DFT results

crystal, symmetry, theory, result
VCaO3, "Imma, orthorhombic", r2SCAN, formation energy -3.02 eV/atom
Cs2AgScF6, Fm-3m, PBE0, theoretical least direct gap 6.72 eV; density 4.75 g/cm³; energy above competing phases -26 meV/atom
GaNiLa2O6, "C2/m, monoclinic", r2SCAN+U, formation energy -2.74 eV/atom
IrRhMn, "P4/mmm, tetragonal", r2SCAN, formation energy -0.31 eV/atom
V5Fe3O12, "P1, triclinic", r2SCAN+U, formation energy -2.21 eV/atom
Sn9Rb4, "I4mm, tetragonal", r2SCAN, density 4.28 g/cm³; cohesive energy 2.74 eV/atom
AgLiS, "F-43m, cubic", r2SCAN+rVV10, density 4.63 g/cm³; energy above competing phases 50 meV/atom; cohesive energy 3.38 eV/atom
AgF4, P21/c, PBE, density 3.68 g/cm³; energy above competing phases 36 meV/atom; cohesive energy 2.22 eV/atom; states at Fermi level 0.69 per eV per atom